Task: estimate the rev-vdW-DF2//r²SCAN+rVV10 result for the etch step (*NH)3SiF + HF(g) → (*NH)2SiF2 + *NH2 (HF breaking the Si-N back bond; NH in place of three of the site's O neighbours) on hydroxylated low-cristobalite SiO<sub>2</sub>(101) with 4.9 non-geminal silanols per nm² (1.63 nm² cell) (remark: r2SCAN+rVV10 missed its lab check on barriers).
Answer: ΔE‡ relative to the adsorbed state 1.02 eV, saddle-point energy relative to the separated reactants 0.40 eV and activation energy of the reverse reaction 0.79 eV

Q: What does r²SCAN ΔSCF on r²SCAN+rVV10 geometries give for a surface Ga atom (bonded to 3 O, and to F of the adsorbate; 1.8 Å below the adsorbate-free surface's top heavy atom) beside reacted XeF2 (split into Xe (on Zn) and 2 × F (on Ga)) on bare amorphous InGaZnO<sub>4</sub> substrate (coverage 0.86 per nm²) (remark: its lab check passed, but had no case like this; one small patch, and a learned potential made the glass; other products may be lower)?
A: The Ga 2p3/2 binding energy shift relative to the substrate peak is 0.50 eV, the Ga 2p3/2 CLS in the initial-state approximation, relative to the substrate peak is -0.03 eV and the final-state component of the Ga 2p3/2 CLS (referenced to the substrate line) is 0.53 eV.

Q: What does LAK give for Cu1 P1 Zr4 in P4/mcc (r2SCAN structure)?
A: The specific Sharvin conductance, (001) plane is 0.506 ×10¹⁵ S/m², the specific Sharvin conductance, (100) plane is 0.354 ×10¹⁵ S/m², the specific Sharvin conductance, (110) plane is 0.364 ×10¹⁵ S/m², the specific Sharvin conductance, (101) plane is 0.471 ×10¹⁵ S/m² and the specific Sharvin conductance, (111) plane is 0.454 ×10¹⁵ S/m².

Q: What does PBEsol ΔSCF on r²SCAN geometries give for the nitrogen–nitrogen complex (N<sub>i</sub>–N<sub>i</sub>) in monoclinic hafnia (charge 0, atom: N with 1 N at 1.14 Å and 5 Hf at 2.33 to 2.91 Å, part of the defect) (remark: such values missed their lab check)?
A: The N 1s core-level shift with respect to N_O in the -1 charge state is 5.10 eV.

Task: estimate the r²SCAN+rVV10 result for an N atom (bonded to N) of intact adsorbed N2 on pristine Ru(0001) (coverage 0.99 per nm²).
Answer: d(N–N) 1.11 angstrom and height h above the top non-H atom of the adsorbate-free slab 3.2 angstrom

Task: estimate the r²SCAN with semicore states result for an In atom (bonded to 4 O at 2.03 to 2.18 Å) in amorphous In-Zn-O with In:Zn = 2:1 (defect-free, quenched sample 1) (remark: such values missed their lab check, which had only other elements; a learned potential made the glass).
Answer: ¹¹⁵In quadrupolar coupling constant C_Q -311 MHz

Task: estimate the DFT (r2SCAN) result for a Zn atom (bonded to 4 O; 3.64 Å from the defect) at interstitial H (charge +1; as a hydroxyl; nearest metals Zn at 2.6 Å, Zn at 2.6 Å, In at 2.6 Å, Zn at 2.8 Å and Zn at 2.8 Å) in amorphous In-Ga-Zn oxide (In:Ga:Zn = 5:1:6) (remark: such values missed their lab check; a learned potential made the glass; includes a lasting rearrangement of the glass).
Answer: ⁶⁷Zn quadrupolar coupling constant C_Q 20.6 MHz and EFG tensor asymmetry 0.25

Q: What does RPBE//rev-vdW-DF2 give for AlO adsorbed on Mo(110) (remark: the same calculation in rev-vdW-DF2 missed its lab check)?
A: The formation energy referenced to solid Al and gas-phase H<sub>2</sub>O and H<sub>2</sub> is -1.41 eV.

Q: What does BEEF-vdW on rescaled rev-vdW-DF2 geometries give for B in place of one Al atom 5.3 Å below the Al-terminated Al3Ta(110) surface (remark: the same calculation in rev-vdW-DF2 missed its lab check on pure metals)?
A: The B-on-Al defect formation energy E<sub>f</sub> (chemical potentials: gas-phase BH<sub>3</sub> − 3/2 H<sub>2</sub> for B, elemental solid for Al) is 1.38 eV.

Task: estimate the hybrid DFT (HSE06) result for the boron–nitrogen complex (B<sub>Si</sub>–N<sub>Si</sub>) in diamond cubic silicon (charge -1, spin 1/2, about C3v symmetry, nucleus: B with 3 Si at 2.01 Å, part of the defect and with the most spin) (remark: sensitive to the k-mesh).
Answer: boron-11 quadrupole coupling constant (QCC) 2.53 MHz, asymmetry parameter of the electric-field-gradient (EFG) tensor 0.00, ∫(ρ↑ − ρ↓) dV over the atom's Voronoi cell 0.423 electrons, integrated s spin density inside the atomic PAW sphere 0.015 electrons and l = 1 component of the spin population in the atom's PAW sphere 0.168 electrons

Task: estimate the rev-vdW-DF2//r²SCAN+rVV10 result for the reaction O-H* + Hf(NMe2)4 → O-Hf(NMe2)3* + HNMe2 (Hf(NMe2)4 = tetrakis(dimethylamido)hafnium) at a full inhibitor layer of butanethiol (bound by BuSH + OH* → C4H9S* + H2O; 3.1 per nm²), less one molecule per cell, on amorphous Ta2O5 with 4.7 OH per nm² (1.27 nm² cell) (remark: not checked against measurements; one patch of a glass that a learned potential made; other bonds change too; the slab has a lower form).
Answer: reaction energy from the separated reactants to the adsorbed products -3.16 eV and energy of the separated products relative to the separated reactants -1.44 eV

Q: What does PBEsol on r²SCAN geometries give for Pd vacancy (V_Pd) in amorphous Pd<sub>80</sub>Si<sub>20</sub> (mean over sites) (remark: not checked against measurements; a learned potential made the glass; sites were chosen for an easy hop of the host's atom)?
A: The formation energy referenced to bulk Pd is 1.53 eV.

Task: estimate the RPBE result for a 5-atom Ti cluster on Cu(111) (lowest form found, unreacted with the surface) (remark: the same calculation in r2SCAN+rVV10 missed its lab check).
Answer: binding energy per atom relative to isolated adatoms (positive = bound) 0.81 eV, binding energy of one atom to the rest of the adsorbed cluster, relative to an isolated adatom (positive if bound) 1.03 eV, energy per atom relative to the bulk metal 1.06 eV, average energy per atom needed to remove all atoms of the cluster from the surface to vacuum as free atoms 3.75 eV and E<sub>frag</sub> (3 + 2 atoms, fragments adsorbed) 1.20 eV

Task: estimate the HSE06 on r²SCAN geometries result for a Zn atom (bonded to 5 O at 1.92 to 2.17 Å) in amorphous oxide with a metal composition of In:Ga:Zn = 1:4:1 (defect-free, quenched sample 2) (remark: such values missed their lab check; a learned potential made the glass).
Answer: ⁶⁷Zn quadrupolar coupling constant C_Q 19.0 MHz

Task: estimate the r²SCAN ΔSCF on r²SCAN+rVV10 geometries result for a Si atom (bonded to 4 O) of intact adsorbed Si(OEt)4 on pristine Ir(111) (coverage 0.98 per nm²) (remark: not checked against measurements).
Answer: core-level Si 2p3/2 binding-energy shift (relative to Si bonded to 4 O in gaseous Si(OEt)4, after adding the adsorbate-free surface's work function) 0.60 eV, initial-state part of the Si 2p3/2 shift (relative to Si bonded to 4 O in gaseous Si(OEt)4, after adding the adsorbate-free surface's work function) 2.28 eV and final-state (screening) part of the Si 2p3/2 shift (relative to Si bonded to 4 O in gaseous Si(OEt)4, after adding the adsorbate-free surface's work function) -1.68 eV

Task: estimate the CCSD(T)//PBE0-D3(BJ) result for the gas-phase reaction GaMe2(OPh) → GaMe2 + OPh (remark: not checked against measurements).
Answer: bond dissociation enthalpy (BDE) at 298 K 349.3 kJ mol⁻¹

Q: What does PBE0-D3(BJ)//ωB97X-D3(BJ) give for the gas-phase ion-pair formation e⁻ + SrMe2 → SrMe⁺ + CH3⁻ + e⁻ (remark: not checked against measurements)?
A: The thermodynamic threshold energy at 0 K is 7.12 eV.

Q: What does hybrid DFT (HSE06) give for O interstitial in amorphous In-Zn-O (In:Zn = 5:1) (at a site where it rests at charge 0 as a peroxide ion, with O bonded to In at 2.11 Å, In at 2.17 Å, and O bonded to In at 2.12 Å, In at 2.16 Å) (remark: a learned potential made the glass; not checked against measurements, and a related check on crystals missed; a single hole may be bound too weakly; one site in one model; includes a lasting rearrangement of the glass; a lower form of another sort isn't counted)?
A: The defect correlation energy U_eff is -1.68 eV.

Task: estimate the transition-state theory on ωB97M-V//r²SCAN+rVV10 result for the reaction O-H* + Ru(tmm)(CO)3 → O-Ru(CO)3(tmm·H)* (Ru(tmm)(CO)3 = tricarbonyl(trimethylenemethane)ruthenium) at a full inhibitor layer of ethanol (bound by EtOH + OH* → C2H5O* + H2O; 5.4 per nm²) on amorphous Al<sub>2</sub>O<sub>3</sub> surface with an OH density of 7.2 nm⁻² (1.11 nm² cell, gas at 10 Pa) (remark: not checked against measurements; from a constrained structure, not a true saddle; one patch of a glass that a learned potential made; the final products' energy is unknown; the slab has a lower form; with estimated vibrations).
Answer: common logarithm of the net per-site reaction rate in s⁻¹ at 150 °C, competition from other reactions ignored -50.2, common logarithm of the net per-site reaction rate in s⁻¹ at 250 °C, competition from other reactions ignored -40.9 and common logarithm of the net per-site reaction rate in s⁻¹ at 350 °C, competition from other reactions ignored -34.6

Q: What does r²SCAN-D4//ωB97X-D3(BJ) give for gaseous GaH2Ph (name: dihydrido(phenyl)gallium) (remark: not checked against measurements)?
A: The vertical ionization energy is 9.15 eV, the ionization energy (adiabatic) is 8.68 eV, the vertical electron affinity is 0.49 eV, the adiabatic electron affinity (AEA) is 0.58 eV and the anion vertical electron detachment energy (VEDE) is 1.13 eV.

Task: estimate the vdW-DF2 result for HfF<sub>4</sub> adsorbed on bare θ-TaN(0001), ending in Ta (coverage 1.12 per nm², intact) (remark: the same calculation in r2SCAN+rVV10 missed its lab check; the surface is metastable, as it has a lower form; at best metastable, as a reacted form is lower in r2SCAN+rVV10).
Answer: adsorption energy, negative when adsorption is favourable -1.55 eV

Q: What does RPA@PBEsol//r²SCAN+rVV10 give for MeOH adsorbed on hydroxylated anatase TiO2(001), with 4.7 terminal OH per nm² (coverage 0.78 per nm², intact) (remark: not checked against measurements; the real surface's reconstruction is left out)?
A: The adsorption energy, negative when adsorption is favourable is -0.68 eV.

Q: What does DFT (r2SCAN) give for a Ga atom (bonded to 5 O at 1.88 to 2.07 Å) in amorphous In-Ga oxide (In:Ga = 1:2) (defect-free, quenched sample 1) (remark: such values missed their lab check; a learned potential made the glass)?
A: The C_Q(⁷¹Ga) is 23.8 MHz and the EFG tensor asymmetry is 0.28.

Task: estimate the hybrid DFT (HSE06) result for a stack of Al2SiO5 on GaN(0001) (interface 2, the N face, (000-1), of GaN against Al2SiO5) (remark: one small model of the interface; this method missed its lab check).
Answer: ΔE<sub>v</sub> (GaN VBM − a-Al<sub>2</sub>SiO<sub>5</sub> VBM) 0.95 eV and conduction band offset, E<sub>C</sub>(a-Al<sub>2</sub>SiO<sub>5</sub>) − E<sub>C</sub>(GaN) 1.56 eV

Q: What does binary-encounter-Bethe (BEB) theory on Hartree-Fock orbitals with an ωB97M-V threshold give for gaseous RhCl(CO)3 (name: tricarbonylchlororhodium) (remark: not checked against measurements; Hartree-Fock's electronic state may differ from DFT's)?
A: The Maxwellian electron-impact ionization rate coefficient at T<sub>e</sub> = 2 eV is 3.5e-16 m³/s, the Maxwellian electron-impact ionization rate coefficient at T<sub>e</sub> = 3 eV is 2.8e-15 m³/s, the Maxwellian electron-impact ionization rate coefficient at T<sub>e</sub> = 5 eV is 1.8e-14 m³/s and the Maxwellian electron-impact ionization rate coefficient at T<sub>e</sub> = 10 eV is 9.5e-14 m³/s.

Task: estimate the rev-vdW-DF2 result for the band of the symmetric N-H stretch of weakly hydrogen-bonded NH2 bonded to Si (2 modes per cell) at the reacting site before the step N-H* + SiMe3Cl → N-SiMe3* + HCl on β-Si<sub>3</sub>N<sub>4</sub>(0001) covered with NH<sub>2</sub> (6.0 nm⁻²) and NH (6.0 nm⁻²) (1.5 nm² cell).
Answer: average bond length for the stretching mode 1.021 angstrom

Task: estimate the PBE0-D3(BJ) on r²SCAN+rVV10 geometries result for the reaction La-O + NH3 → La-NH2 + H-O of one molecule with one La-O bond in LaAlO<sub>3</sub> glass (at one 2.45 Å bond picked as typical, with the attacked La bonded to 6 O, and the leaving O to 1 Al and 3 La at angles of 99°, 112° and 121° to the bond) (remark: the same calculation in r2SCAN+rVV10 missed its lab check on reaction energies; a learned potential made the glass; other bonds change too; the search is unsure in glasses with a metal; the attacked bond doesn't fully break).
Answer: ΔE<sub>rxn</sub> (vs. free molecule + empty glass, negative = favourable) 1.58 eV

Task: estimate the hybrid DFT (HSE06) result for cobalt substituting for silicon in 4H-silicon carbide (4H polytype, charge -2, spin 3/2, on the hexagonal site of Si, about C3v symmetry, nucleus: C with 4 Si at 1.87 to 1.91 Å, 4.78 Å from the atom with the most spin, mean of 3 alike).
Answer: ¹³C isotropic hyperfine parameter a<sub>iso</sub> 1.46 MHz, anisotropic ¹³C HFC A<sub>aniso</sub> (A∥ = A<sub>iso</sub> + 2A_aniso) 0.24 MHz, ∫(ρ↑ − ρ↓) dV over the atom's Voronoi cell 0.004 electrons, integrated s spin density inside the atomic PAW sphere 0.001 electrons and l = 1 component of the spin population in the atom's PAW sphere 0.001 electrons

Q: What does RPBE//r²SCAN+rVV10 give for the clean TiN(100) surface after uptake of 16.8 F atoms/nm² (0.71 nm² cell) (remark: a rebuilt layer, which a real surface needn't reach; the slab may be too thin)?
A: The WF is 5.54 eV and the modification-induced work function change, ΔΦ is 2.91 eV.

Task: estimate the DFT (r2SCAN) result for an O atom (bonded to 3 In; 2.73 Å from the defect) at an O vacancy holding two H (charge +2; as one H on metal and a hydroxyl; the missing O was bonded to 4 In; nearest metals In at 1.9 Å, In at 2.2 Å, In at 2.3 Å, In at 2.5 Å and In at 3.7 Å) in In<sub>2</sub>O<sub>3</sub> in the amorphous phase (remark: not checked against measurements; a learned potential made the glass; without the cell's charged background, about 0.2 eV higher per unit of positive charge; with the core hole its sign may differ).
Answer: initial-state O 1s core-level shift (CLS) from the mean O binding energy in the defect-free film 0.12 eV and initial-state oxygen 1s core-electron binding energy minus that of the same atom without the defect 0.13 eV

Task: estimate the r²SCAN with semicore states result for an O atom (bonded to 3 In and 1 Ga at 2.10 to 2.20 Å) in amorphous In-Ga-O with In:Ga = 3:1 (defect-free, quenched sample 4) (remark: such values missed their lab check; a learned potential made the glass).
Answer: nuclear quadrupole coupling constant C_Q of ¹⁷O 2.31 MHz